We ran r2SCAN on an O atom (bonded to 3 In; to 2 In and 1 Ga without the defect; 2.54 Å from the defect) at interstitial H (charge -1; as a hydroxyl; nearest metals Zn at 2.6 Å, Zn at 2.7 Å, Zn at 2.8 Å, In at 2.9 Å and In at 3.3 Å) in a-InGaZnO$_{4}$ cooled at a rate of 270 × 10¹² K/s (remark: not checked against measurements; a learned potential made the glass; metals trap two of the electrons, and in HSE06 such forms are almost never as stable as charge +1; includes a lasting rearrangement of the glass; without the cell's charged background, about 0.2 eV higher per unit of positive charge; with the core hole its sign may differ) and found that its initial-state O 1s core-level binding energy shift relative to the O average in the defect-free film is -0.26 eV and its O 1s binding energy shift in the initial-state approximation, relative to the same atom without the defect is -0.12 eV.